With PBEsol ΔSCF on r2SCAN+rVV10 geometries, we obtain for a C atom (in a molecule with no bond to the surface; bonded to 3 H and C) of intact adsorbed butanal on TMS-functionalized α-cristobalite SiO₂(101) with 2.4 O-TMS and 2.4 OH per nm² (coverage = 0.61/nm2) (remark: not checked against measurements; one of several forms of this termination; at best metastable, as a reacted form is lower) a core-level C 1s binding-energy shift (relative to C bonded to 3 H and C in gaseous butanal) of -0.71 eV. Calculations on a C atom (bonded to 2 H and 2 C) of intact adsorbed EtCOOH on clean monoclinic HfO₂(1̄11) slab (coverage = 0.76/nm2) with r2SCAN ΔSCF on r2SCAN+rVV10 geometries (remark: not checked against measurements; at best metastable, as a reacted form is lower; a bond of the surface opens) yield a core-level C 1s binding-energy shift (relative to C bonded to 2 H and 2 C in gaseous EtCOOH) of -1.38 eV, an initial-state part of the C 1s shift (relative to C bonded to 2 H and 2 C in gaseous EtCOOH) of -0.18 eV and a final-state (screening) part of the C 1s shift (relative to C bonded to 2 H and 2 C in gaseous EtCOOH) of -1.20 eV. With PBEsol ΔSCF on r2SCAN+rVV10 geometries, we obtain for a C atom (bonded to 2 H, N and C; C-N 1.50 Å, C-C 1.52 Å) of intact adsorbed Zr(NEtMe)4 on adsorbate-free β-Si₃N₄(0001) (coverage = 0.67/nm2) (remark: not checked against measurements; the surface is metastable, as it has a lower form; partly dissociated, with a bond stretched by over 18%) a core-level C 1s binding-energy shift relative to C bonded to 2 H, N and C in gaseous Zr(NEtMe)4 of -0.15 eV.